DFT results

| crystal | symmetry | functional | energy of mixing from VNi2Ga and ZrNi2Ga in the Fm-3m structure [meV/atom] |
|---|---|---|---|
| Ga2Ni4VZr | No. 123 | PET-OMat-S (machine-learned potential) | -7.046 |